Nb₇Ru (#139), v(Ru)×, Nb-rich environment, 32 atoms per supercell by HSE06 (remark: doubtful: it includes the strain energy of another functional's geometry) → E_form 3.32 eV
Sr2P (R-3m), (11-20) surface, 4.5 Å film by PET-MAD-S 1.6 (machine-learned potential) → surface energy γ 0.64 J m⁻²
MoOBr₄ (#79), v(O)×, cell size N_atoms = 30 by RS-DDH → calculated widest gap in the density of states around EF 0.640 eV, calculated highest occupied to lowest unoccupied eigenvalue gap 0.000 eV, total magnetization of the cell 2 μB, maximum local spin moment 0.732 μB
Sr₂Au₄Ge₃Sb (#21), Ca(Sr), substituted fraction x = 1/6 by HSE06 → density of states within about 0.4 eV of the Fermi energy 0.314 states/eV per atom
cubic perovskite TlMnCl₃ (#221), v(Tl)×, cell size N_atoms = 30 by r2SCAN → calculated widest gap in the density of states around EF 2.774 eV, calculated highest occupied to lowest unoccupied eigenvalue gap 0.000 eV
Hf₂ZrTaS₈ (#12) by rVV10 → density of states within about 0.4 eV of the Fermi energy 0.322 states/eV per atom
WCr₃Al₂C₂(112̄0) (#156), 7.2 Å thick film by HSE06 → calculated electronic band gap 0.00 eV
NbGe, (001) surface slab, slab thickness of about 10 Å by HSE06 → E_vac − EF 4.07 eV
B2 CsH(110), 10.5 Å thick film by r²SCAN+D3(BJ) (remark: doubtful: the cell, or its vacuum, may be too small for this result) → conduction band minimum below the vacuum level 0.40 eV
Zr5AlSb3 (P63/mcm), Si substituting for Al, 1 in 4 by r²SCAN+SOC (remark: doubtful: it includes the strain energy of another functional's geometry) → substitution energy -0.92 eV
Sc4TiAs5 (I4/m), neutral As vacancy (next to 5 Sc and 1 Ti), 40-atom cell, from the pure elements by LDA (remark: doubtful: it includes the strain energy of another functional's geometry) → E_form 3.52 eV
InB₅P₃As₃ (#8), v(B)× (site 2 of 5), cell size N_atoms = 36 by TPSS → density of states within about 0.4 eV of the Fermi energy 0.097 states/eV per atom